Ru (ruthenium) [Fm-3m], in hydrostatic tension; r²SCAN (remark: not checked against measurements; run without spin, though a magnetic state lies lower at the highest stress; in r2SCAN an instability sets in before the peak); ideal hydrostatic tensile strength (first maximum of the true stress): 48.8 GPa; mean linear engineering strain at peak stress: 14 %; normalised ideal triaxial strength σ_max/(3B): 0.049